Calculated properties

| formula | case | theory | remark | thermodynamic transition level ε(+7/+5) relative to the valence band maximum of amorphous InGaZnO4 [eV] | thermodynamic transition level ε(+7/-1) relative to the valence band maximum of amorphous InGaZnO4 [eV] | thermodynamic transition level ε(+5/+3) relative to the valence band maximum of amorphous InGaZnO4 [eV] |
|---|---|---|---|---|---|---|
| C substituting for O together with added H near the amorphous SiO2/amorphous InGaZnO4 interface (structural model 2) | distance from interface 1 into the amorphous InGaZnO4: 3.7 Å | DFT-r2SCAN | one site in one model; one charge is only metastable; the glass itself may hold the carrier; the passivant doesn't stay bonded at the defect; includes a wider rearrangement of the stack; an unsure charge correction; its depth differs with its charge; the same calculation in HSE06 missed its lab check | 1.96 | 1.67 | 1.78 |